Computed values

r²SCAN predicts that Zr12In3Sb in Pmmm has a minimum Zr–Zr interatomic distance of 2.79 angstrom, a first-neighbor distance r(Zr–In) of 3.14 angstrom and a first-neighbor distance r(Zr–Sb) of 3.14 angstrom.
r²SCAN predicts that CoInLa₆ in #12 has a first-neighbor distance r(La–Co) of 2.51 angstrom and a first-neighbor distance r(La–In) of 3.49 angstrom.
r²SCAN+rVV10 gives NiP₂S₆ in #5 a first-neighbor distance r(P–S) of 2.03 angstrom and a first-neighbor distance r(Ni–S) of 2.32 angstrom.
r²SCAN predicts that LaS₅Y₄ in #71 has a first-neighbor distance r(Y–S) of 2.73 angstrom and a first-neighbor distance r(La–S) of 2.81 angstrom.
r²SCAN predicts that Au₄GaY in #10 has a first-neighbor distance r(Au–Ga) of 2.61 angstrom and a first-neighbor distance r(Y–Au) of 2.99 angstrom.
r²SCAN gives BaO₆SrZr₂ in #123 a first-neighbor distance r(Zr–O) of 2.06 angstrom, a first-neighbor distance r(Sr–O) of 2.91 angstrom and a first-neighbor distance r(Ba–O) of 2.95 angstrom.
r²SCAN+U predicts that LiV(HPO4)2 in P21212 has a first-neighbor distance r(H–O) of 1.00 angstrom, a first-neighbor distance r(P–O) of 1.52 angstrom, a first-neighbor distance r(Li–O) of 1.96 angstrom and a first-neighbor distance r(V–O) of 1.97 angstrom.
r²SCAN+rVV10 gives Ca3LaNi2 in C2/m a minimum Ni–Ni interatomic distance of 2.37 angstrom, a first-neighbor distance r(La–Ni) of 2.76 angstrom and a first-neighbor distance r(Ca–Ni) of 2.91 angstrom.
r²SCAN+U gives Cl₆GaNpPb in #163 a first-neighbor distance r(Np–Cl) of 2.76 angstrom, a first-neighbor distance r(Pb–Cl) of 2.90 angstrom and a first-neighbor distance r(Ga–Cl) of 3.05 angstrom.
r²SCAN+rVV10 predicts that Bi₂Cl₇Se₂ in #85 has a minimum Se–Se interatomic distance of 2.31 angstrom and a first-neighbor distance r(Bi–Cl) of 2.59 angstrom.
r²SCAN+rVV10 predicts that Al₄S₇Zn in #31 has a first-neighbor distance r(Al–S) of 2.18 angstrom and a first-neighbor distance r(Zn–S) of 2.23 angstrom.
r²SCAN gives Rb4TlY3O8 in R-3m a first-neighbor distance r(Y–O) of 2.31 angstrom, a first-neighbor distance r(Tl–O) of 2.36 angstrom and a first-neighbor distance r(Rb–O) of 2.86 angstrom.